Computed values

crystal & symmetry & system & functional & remark & result & experiment \\
\hline
ordered Mg0.25Hg0.25Zn0.5S & I-42m & interstitial Li atom (Li_i) & r2SCAN, against HSE06's band edges & - & defect's donor level, below the conduction-band bottom 0.05 eV; defect's deepest level, from the nearer band edge 0.05 eV & - \\
AlMo2O6 & P42/mnm & - & HSE & - & calculated least direct gap 1.10 eV; density 5.76 g/cm³ & - \\
CaAg6Ga2 & P4/mmm & - & r²SCAN & - & volume 18.9 Å³ per atom & - \\
Sr7Cu8SnO16 & Cm & - & r2SCAN+U & - & density 5.90 g/cm³; states at Fermi level 0.078 per eV per atom & - \\
Cr3Ir7 & C2/m & (11-2) surface, no spin & r²SCAN & - & surface energy 2.58 J/m² & - \\
Sr2PdSn6 & Cmce & neutral Sr vacancy & r²SCAN & - & change of the net moment by a vacancy 0.00 μB & - \\
beta-quartz silica(11-20) surface & - & - & r²SCAN & - & surface energy 0.97 J/m² & SiO2 (quartz, P3121): surface energy 0.76 J/m² (single crystal, (11-20) face, 298 K, double cantilever cleavage) \\
Sc2Te & Pnma & - & r2SCAN+rVV10 & - & density 5.14 g/cm³; energy above competing phases -9 meV/atom; cohesive energy 4.59 eV/atom; states at Fermi level 0.79 per eV per atom & - \\
Ti5Se4 & I4/m & (110) surface & r²SCAN & on (110), next to Ti & barrier to splitting adsorbed H2O in r2SCAN 1.14 eV; barrier to splitting gaseous H2O in r2SCAN 0.38 eV; energy of H2O's fragments side by side in r2SCAN -1.03 eV; transition-state energy for splitting H2O in r2SCAN 0.376 eV & - \\
Cu16Zn7FeSn8S32 & I-4 & - & r²SCAN & - & density 4.59 g/cm³; energy above competing phases 5 meV/atom; cohesive energy 3.65 eV/atom & - \\
ScTi & P-6m2 & - & r2SCAN+rVV10, with faces that a learned potential relaxed and DFT didn't & - & formation energy of a 5 nm particle, from slabs that a learned potential relaxed and DFT didn't 0.402 eV per atom & - \\
pseudocubic Si3P4 & P-43m & - & r²SCAN & - & density 2.63 g/cm³; energy above competing phases 31 meV/atom; cohesive energy 4.08 eV/atom & - \\
Ti2BN(101) surface & Cmcm & - & r²SCAN & - & surface energy 2.15 J/m² & - \\
Ca2P2S6 & C2/m & - & r²SCAN & - & volume 25.4 Å³ per atom & - \\
Gd7Ni2Te2(011) surface & Imm2 & - & r²SCAN & - & adsorption energy of whole H2 in r2SCAN -0.11 eV & - \\
BeSiAsP & I212121 & - & r2SCAN+rVV10 & - & net magnetic moment 0.00 μB per atom & - \\
PdSO3 & P21/m & - & r2SCAN+rVV10 & - & shear modulus 24 GPa; Young's modulus 62 GPa & - \\
beta-Ga2Se3 & Cc & - & r²SCAN & - & electronic permittivity by r2SCAN 7.08 & Ga2Se3 (phase not stated): electronic permittivity 8.9 \\
MoAl & P4/nmm & - & r²SCAN & - & shear modulus 110 GPa; Young's modulus 275 GPa & - \\
double perovskite Ca2ZnWO6(010) surface & - & - & r²SCAN & - & ionization potential 6.62 eV & - \\
CaZn2Si2 & I4/mmm & - & r2SCAN+rVV10, harmonic & - & lowest optical phonon at Γ (negative if imaginary) by r2SCAN -32 cm⁻¹; highest phonon at Γ without the LO shift by r2SCAN 466 cm⁻¹; lowest phonon among the waves that double the cell (negative if imaginary) by r2SCAN 52 cm⁻¹; most imaginary phonon (negative, or 0 if there is none) by r2SCAN -32 cm⁻¹; top of the phonon spectrum by r2SCAN 466 cm⁻¹ & - \\
triclinic bismuth tantalate & - & - & r²SCAN & - & electronic permittivity 5.61; lowest optical vibration at Γ 46 cm⁻¹; highest vibration at Γ, with the longitudinal shift 910 cm⁻¹ & - \\
CaMnSe2 & R-3m & - & r2SCAN+rVV10 & - & calculated band gap 1.75 eV & - \\
Na2PdF5 & C2/m & - & HSE & - & calculated least direct gap 3.02 eV & - \\
TlSrPS4 & Pnma & - & HSE & - & calculated least direct gap 2.99 eV; calculated band gap with spin-orbit coupling 2.85 eV & - \\
Pu11Ru4Sn9 & Cmmm & - & r²SCAN & - & net magnetic moment 2.36 μB per atom & - \\
FePt3Sb8 & P2/m & - & r²SCAN & - & shear modulus 54 GPa; Young's modulus 138 GPa & - \\
pre-perovskite lead titanate & I4/m & - & HSE & - & calculated least direct gap 3.61 eV; calculated band gap with spin-orbit coupling 3.56 eV; density 6.80 g/cm³; energy above competing phases -18 meV/atom & PbTiO3 (P4mm): density 7.94 g/cm³ \\
Sc3Pt5 & Cmmm & - & r²SCAN & - & formation energy -1.22 eV per atom & - \\
Zn3TeSe2 & Cc & P atom occupying a Se lattice site (P_Se) & r2SCAN+rVV10, against HSE06's band edges & - & defect's donor level, below the conduction-band bottom 2.20 eV; defect's acceptor level, above the valence-band top 0.07 eV; defect's deepest level, from the nearer band edge 0.07 eV & - \\
Sb2Te2S & R-3m & - & the single-layer tool (HSE06, on r2SCAN+D4's structure) & - & band gap of a free layer in HSE06 1.14 eV & - \\
CeCuGe(20-23) surface & P63/mmc & - & r²SCAN & - & surface energy 1.25 J/m² & - \\